{"formula": "reaction HI* → H* + I* on Ru(0001) precovered with 2.5 acac per nm²", "case": "1.59 nm² cell, acac: acetylacetonate", "xc": "harmonic transition-state theory on RPBE//rev-vdW-DF2", "remark": "the layer rearranges into a higher form than its reference, and a lower one may exist; a lower path, on which other bonds change too, may exist; any barrier to entering the layer is left out; the saddle is mainly another motion than the bond's breaking", "log10 of the reaction probability per collision from the gas (300 °C, if the layer doesn't block it)": -8.5}